DFT results

| Compound | Space group | Functional | Remark | Magnetic moment [μB per atom] |
|---|---|---|---|---|
| SrGa2GeSiO8 | P2_1/c | r²SCAN | - | 0.0 |
| GeMoO5 | P4/n | r²SCAN | - | 0.0 |
| LaBiO2 | C2/m | r2SCAN+rVV10 | - | 0.0 |
| GaCrGeS5 | Cmc21 | r2SCAN+rVV10 | - | 0.0 |
| MnSiN2 | I-42d | r²SCAN | - | 0.0 |
| MnFeIr | Cmcm | r²SCAN | - | 0.0 |
| Co2GeTe5 | P2/m | r2SCAN+rVV10 | - | 0.0 |
| BCN | P-3m1 | r²SCAN | - | 0.0 |
| LaPd6Si3 | Cmcm | r²SCAN | - | 0.0 |
| Ag2TeO3 (silver tellurite) | P2_1/c | HSE | - | 0.0 |
| defect chalcopyrite cadmium gallium telluride | - | HSEsol | - | 0.0 |
| Cu4VO4 | C2/m | r2SCAN+U | the magnetic order is undecided | 0.2 |
| SrNiC | P4_2/mmc | r²SCAN | the magnetic order is undecided | 0.0 |
| Ga3WN5 | Pc | r2SCAN+rVV10 | - | 0.0 |
| ZnIr2S5 | C2/m | r2SCAN+rVV10 | - | 0.0 |
| ZnCoO2 | I-42d | r2SCAN+U | - | 0.0 |